Calculated properties

## B in place of one Rh atom 4.3 Å below the Rh(111) surface, B relaxes off the site
rev-vdW-DF2 results
height h of B above the top atoms of the bare surface: -3.72 Å
displacement Δr of B from its nominal lattice site: 1.14 Å
shortest d(B–Rh): 2.06 Å
partial charge on B from Bader analysis: 0.31 e
largest atomic displacement in the host lattice: 0.07 Å

## atomic boron incorporated interstitially just below the Si-terminated (111) facet of CoSi<sub>2</sub>, B areal density 2.0 nm⁻², energetically preferred site between 2.58 and 5.16 Å deep
rev-vdW-DF2 results
height h of B above the top atoms of the bare surface: -4.11 Å
shortest d(B–Si): 1.89 Å
shortest d(B–Co): 2.08 Å
partial charge on B from Bader analysis: -0.83 e

## B in place of one Co atom in the top plane of the ferromagnetic Co(0001) surface
rev-vdW-DF2 results
height h of B above the top atoms of the bare surface: -0.36 Å
displacement Δr of B from its nominal lattice site: 0.36 Å
shortest d(B–Co): 2.13 Å
partial charge on B from Bader analysis: -0.35 e
change in the slab's magnetic moment: -2.7 μB
largest atomic displacement in the host lattice: 0.07 Å

## B in place of one Ti atom 1.3 Å below the Si-terminated C49-TiSi2(021) surface, axes a < c < b, B relaxes off the site
rev-vdW-DF2 results
remark: the real surface would probably be partly covered by its own adatoms; a host atom moved far off its site; metastable, as a structure with a displaced host atom lies lower
height h of B above the top atoms of the bare surface: -0.19 Å
displacement Δr of B from its nominal lattice site: 1.50 Å
shortest d(B–Si): 1.97 Å
shortest d(B–Ti): 2.38 Å
partial charge on B from Bader analysis: -1.44 e
largest atomic displacement in the host lattice: 1.43 Å

## atomic boron occupying a subsurface interstice of cobalt/silicon-terminated CoSi(100), B areal density 1.3 nm⁻², energetically preferred site between 2.15 and 4.3 Å deep
rev-vdW-DF2 results
remark: metastable, as a structure with a displaced host atom lies lower
height h of B above the top atoms of the bare surface: -3.43 Å
shortest d(B–Si): 1.97 Å
shortest d(B–Co): 1.99 Å
partial charge on B from Bader analysis: -1.19 e